First-principles data

Na2LiCeBr6 (space group No. 14) by r²SCAN+U shifted to the HSE06 gap -> long-wavelength refractive index 1.69, ε_∞ 2.86, optical constant n at 589 nm 1.71, optical birefringence (λ → ∞) 0.008, 589 nm birefringence 0.009, Abbe value 49
BaMnGeS4 (space group Fdd2) by r²SCAN+rVV10 -> calculated bandgap 2.14 eV
La3Ag9Ga2 (space group No. 71) by DFT (r2SCAN) -> ε_1 at 633 nm -11, ε″(633 nm) 16
Zr5Si2Bi (space group I4/mcm) by DFT (r2SCAN) -> orbital-resolved DOS at E_F for Zr 4d (eV⁻¹ per Zr atom) 1.05, orbital-resolved DOS at E_F for Si 3p (eV⁻¹ per Si atom) 0.14, orbital-resolved DOS at E_F for Bi 6s (eV⁻¹ per Bi atom) 0.009, orbital-resolved DOS at E_F for Bi 6p (eV⁻¹ per Bi atom) 0.074
UNiGa5 (space group No. 123) by DFT (r2SCAN) -> DOS at the Fermi level 0.48 per eV per atom
SrSc2Pd9 (space group No. 166) by DFT (r2SCAN) -> bulk resistivity times mean free path along the axis where the product is largest 24.7 ×10⁻¹⁶ Ω m²
CsRb2SiF7 (space group No. 127) by DFT (r2SCAN) -> energy above hull (E_hull) 0.0 meV atom⁻¹, cohesive energy 4.51 eV per atom, crystal density 4.09 g/cm^3
Tl2PbTe2 (space group R-3m) by r²SCAN+rVV10 shifted to the HSE06 gap -> calculated blueshift of the absorption onset from the bandgap 0.66 eV, direct-transition absorption onset at α = 10 × 10⁴ cm⁻¹ 1.67 eV, linear absorption coefficient (direct transitions, 589 nm) 54 per μm, η_max of an ideal 0.5 μm thick solar cell (direct transitions only) 15.1 %
Y2Au6Al3 (space group No. 167) by DFT (r2SCAN) -> DOS at the Fermi level 0.40 per eV per atom
LaGaSe2 (space group No. 5) by r²SCAN+rVV10 -> ratio of bulk modulus to shear modulus 1.64, longitudinal wave speed c_L 4.34 km s⁻¹, transverse sound velocity 2.52 km s⁻¹, Debye sound velocity v_D 2.79 km s⁻¹, Debye characteristic temperature 286 K, minimum lattice thermal conductivity κ_min 0.62 W/mK
Sr2YTe3 (space group No. 12) by hybrid DFT (HSE06) -> calculated E_g (with SOC) 0.00 eV
C24H12Br2O6 (space group P-1) by r²SCAN+rVV10 -> shortest C–H bond length 1.07 angstrom, closest C–C contact distance 1.36 angstrom, shortest C–O bond length 1.36 angstrom, shortest C–Br bond length 1.87 angstrom